## wurtzite boron nitride, +2% biaxial strain in the (11-20) plane
GW (G0W0@LDA) results
computed band gap: 6.97 eV
expt.: unstrained BN (phase not stated): band gap = 6.4 eV (300 K, indirect)

## AlGaN2 in P3m1, -1.5% uniaxial strain along [11-20]
GW (G0W0@PBE) results
computed band gap: 4.44 eV

## Hg2SeTe4Zn3 in Imm2
HSEsol results
computed band gap: 0.93 eV

## As4SSe5, two-dimensional structure
GGA-PBE results
computed band gap: 0.73 eV

## Pd5Zr in F-43m, on the lattice of ZrCu5
GGA-PBEsol results
computed band gap: 0.00 eV

## Ta2PbSiGe4 in P-42m, -1% biaxial strain in the (001) plane
GGA-PBE results
computed band gap: 0.00 eV

## chromium trioxide in Ama2, +1.6% biaxial strain in the (010) plane
r2SCANh results
computed band gap: 2.93 eV
expt.: unstrained CrO3 (Ama2): band gap = 2.0 eV

## CdNa2O6Se2 in R-3m
PBE+D3(BJ) results
computed band gap: 4.00 eV